Computed values

Task: estimate the r²SCAN result for LaYRu₂Co₂B₄ in C222.
Answer: average nearest-neighbor distance around Y (CN = 18) 3.126 angstrom